α-cristobalite SiO2(101) with single silanols (one OH per surface Si) at 4.9 per nm², reaction O-Ni(C5H5)* + H2O → O-Ni(OH)* + CpH (co-reactant's ligand exchange; following O-H* + NiCp2 → O-Ni(C5H5)* + CpH; the grafted Ni is bonded to one O of the surface), cell cross-section 1.63 nm² parallel to the surface | transition-state theory on ωB97M-V//r2SCAN+rVV10 (remark: r2SCAN+rVV10 missed its lab check on barriers; a higher saddle may lie on the way) | log10 of the reaction rate per free site in s⁻¹ from the gas at 1 Torr and 100 °C: -5.7 | log10 of the reaction rate per free site in s⁻¹ from the gas at 1 Torr and 200 °C: -4.1 | log10 of the reaction rate per free site in s⁻¹ from the gas at 1 Torr and 300 °C: -3.1 | log10 of the reaction rate per free site in s⁻¹ from the gas at 1 Torr and 400 °C: -2.3 | log10 of the rate constant in s⁻¹ from the adsorbed state at 100 °C: -4.9 | log10 of the rate constant in s⁻¹ from the adsorbed state at 200 °C: -1.1
hydroxylated monoclinic HfO2(-111), with 2.3 terminal OH and 2.3 bridging OH per nm², reaction O-H* + O-SiH3* → (O)2SiH2* + H2 (later ligand exchange; following O-H* + SiH3(NiPr2) → O-SiH3* + HNiPr2; the grafted Si is bonded to two O of the surface), calculated in a cell of 1.31 square nanometers | r2SCAN+rVV10 (remark: the saddle covers only a later part of the step) | H–H separation in the transition state (bond formed in the reaction): 0.93 Å | saddle-point distance R(O···H) of the bond broken in the reaction: 1.31 Å | saddle-point distance R(Si···H) of the bond broken in the reaction: 2.58 Å | saddle-point distance R(Hf···H) of the bond broken in the reaction: 4.53 Å | transition-state ν_imag (lower bound): 581 cm⁻¹
clean (2 × 1) Si(001) surface, band of the Sn-H stretch of SnH3 bonded to Ge (one mode per cell) at the reacting site after the step SnH4(g) → SnH3* + H* (at neighbouring atoms of two dimers in one row (bare Ge and bare Ge)), cell covering 2.4 square nanometres | PBEsol (remark: not checked against measurements; the product may have lower forms; rough, from few k-points) | in-plane IR intensity per cell (x + y): 150 km/mol